Computed values

Si-terminated (112) slab of tetragonal WSi2 with Cl substituted at one Si site 0.5 Å below the surface, Cl does not stay on-site when relaxed
functional: RPBE on rescaled rev-vdW-DF2 geometries
remark: the same calculation in rev-vdW-DF2 missed its lab check on pure metals; a whole plane shifted sideways, so it may depend on the slab's size; metastable, as the impurity lies lower away from the site
formation energy of substitutional Cl on the Si site relative to HCl(g) − 1/2 H2(g) and Si(s): 0.06 eV
impurity segregation energy, E(this site) − E(same site type 4.4 Å deep): -4.49 eV

Ru in place of one N atom 2.1 Å below the TiN(100) surface, Ru does not stay on-site when relaxed
functional: r2SCAN+rVV10 on rescaled rev-vdW-DF2 geometries
remark: the same calculation in rev-vdW-DF2 missed its lab check on pure metals
substitution energy (Ru taken from solid Ru, N returned to gaseous NH3 minus 3/2 H2): 7.12 eV
impurity segregation energy, E(this site) − E(same site type 4.3 Å deep): -0.61 eV

Cl in place of one N atom 4.8 Å below the N-terminated ε-TaN(10-11) surface
functional: BEEF-vdW on rescaled rev-vdW-DF2 geometries
remark: the same calculation in rev-vdW-DF2 missed its lab check on pure metals
substitution energy (Cl taken from gaseous HCl minus ½ H2, N returned to gaseous NH3 minus 3/2 H2): 5.80 eV

CoSi2(110) slab with one O atom substituted at the Si site 1.9 Å below its Co/Si-terminated surface, O does not stay on-site when relaxed
functional: RPBE on rescaled rev-vdW-DF2 geometries
remark: the same calculation in rev-vdW-DF2 missed its lab check on pure metals; metastable, as the impurity lies lower away from the site
substitutional formation energy E_f (μ_O from gaseous H2O minus H2, μ_Si from bulk solid Si): 2.56 eV
impurity segregation energy, E(this site) − E(same site type 3.8 Å deep): -0.51 eV

Ge_Ni substitutional defect 4.4 Å beneath the Ni-terminated (100) surface of δ-Ni2Si, unit cell with b < a < c
functional: BEEF-vdW on rescaled rev-vdW-DF2 geometries
remark: the same calculation in rev-vdW-DF2 missed its lab check on pure metals; the clean slab may be magnetic
energy to replace one nickel atom with germanium, using solid germanium and ferromagnetic solid nickel as reservoirs: 2.28 eV

substitutional Ti on the Si site 4.5 Å below the Mo/Si-terminated (110) surface of tetragonal MoSi2
functional: r2SCAN+rVV10 on rescaled rev-vdW-DF2 geometries
remark: the same calculation in rev-vdW-DF2 missed its lab check on pure metals
E_f(Ti_Si) with respect to solid Ti and Si: 0.86 eV

substitutional Sb atom in the top layer of Rh(111)
functional: r2SCAN+rVV10 on rescaled rev-vdW-DF2 geometries
remark: the same calculation in rev-vdW-DF2 missed its lab check on pure metals; the slab may have a lower magnetic state
E_form(Sb_Rh) with respect to SbH3(g) − 3/2 H2(g) and solid Rh: -3.51 eV
impurity segregation energy, E(this site) − E(same site type 4.3 Å deep): -1.74 eV

substitutional O at a site 2.5 Å below the Cu(110) surface, O does not stay on-site when relaxed
functional: RPBE on rescaled rev-vdW-DF2 geometries
remark: the same calculation in rev-vdW-DF2 missed its lab check on pure metals
substitutional formation energy E_f (μ_O from gaseous H2O minus H2, μ_Cu from bulk solid Cu): 2.85 eV
impurity segregation energy, E(this site) − E(same site type 3.7 Å deep): -0.03 eV

single Br_Si defect 5.3 Å beneath the Si-terminated ZrSi2(021) surface, axes c < a < b
functional: RPBE on rescaled rev-vdW-DF2 geometries
remark: the same calculation in rev-vdW-DF2 missed its lab check on pure metals
formation energy of substitutional Br on the Si site relative to HBr(g) − 1/2 H2(g) and Si(s): 2.31 eV

Sb in place of one Al atom in the top plane of the Al/Sc-terminated Al3Sc(111) surface
functional: BEEF-vdW on rescaled rev-vdW-DF2 geometries
remark: the same calculation in rev-vdW-DF2 missed its lab check on pure metals
E_form(Sb_Al) with respect to SbH3(g) − 3/2 H2(g) and solid Al: -2.21 eV
impurity segregation energy, E(this site) − E(same site type 4.9 Å deep): -1.48 eV

substitutional O at a site 1.5 Å below the W(100) surface, O does not stay on-site when relaxed
functional: BEEF-vdW on rescaled rev-vdW-DF2 geometries
remark: the same calculation in rev-vdW-DF2 missed its lab check on pure metals; metastable, as a structure with a displaced host atom lies over 1 eV lower
substitutional formation energy E_f (μ_O from gaseous H2O minus H2, μ_W from bulk solid W): 0.98 eV
impurity segregation energy, E(this site) − E(same site type 4.6 Å deep): -2.70 eV

As_Ru in RuSi(110) (CsCl type, Ru/Si termination, depth 0.2 Å), As does not stay on-site when relaxed
functional: RPBE on rescaled rev-vdW-DF2 geometries
remark: the same calculation in rev-vdW-DF2 missed its lab check on pure metals; metastable, as the impurity lies lower away from the site
E_form(As_Ru) with respect to AsH3(g) − 3/2 H2(g) and solid Ru: 0.98 eV
impurity segregation energy, E(this site) − E(same site type 4.2 Å deep): -2.97 eV

substitutional Mo at the Ta site 1.2 Å below the Si-terminated TaSi2(10-12) surface
functional: BEEF-vdW on rescaled rev-vdW-DF2 geometries
remark: the same calculation in rev-vdW-DF2 missed its lab check on pure metals
E_f(Mo_Ta) with respect to solid Mo and Ta: 0.09 eV
impurity segregation energy, E(this site) − E(same site type 4.2 Å deep): -0.06 eV

S substituting for one Al atom in the outermost atomic layer of Al-terminated θ-CuAl2(001)
functional: r2SCAN+rVV10 on rescaled rev-vdW-DF2 geometries
remark: the same calculation in rev-vdW-DF2 missed its lab check on pure metals; metastable, as the impurity lies lower away from the site
substitutional formation energy E_f (μ_S from gaseous H2S minus H2, μ_Al from bulk solid Al): -0.49 eV
impurity segregation energy, E(this site) − E(same site type 4.7 Å deep): -1.20 eV

In replacing one Rh atom at a depth of 0.5 Å in Si-terminated RhSi(011) (MnP structure), unit cell with b < a < c, In leaves the site during geometry optimization
functional: r2SCAN+rVV10 on rescaled rev-vdW-DF2 geometries
remark: the same calculation in rev-vdW-DF2 missed its lab check on pure metals
E_form(In_Rh) with respect to InH3(g) − 3/2 H2(g) and solid Rh: -0.59 eV

substitutional F at a site 2.2 Å below the Ir(111) surface
functional: RPBE on rescaled rev-vdW-DF2 geometries
remark: the same calculation in rev-vdW-DF2 missed its lab check on pure metals
formation energy of substitutional F on the Ir site relative to HF(g) − 1/2 H2(g) and Ir(s): 4.41 eV
impurity segregation energy, E(this site) − E(same site type 4.4 Å deep): -0.42 eV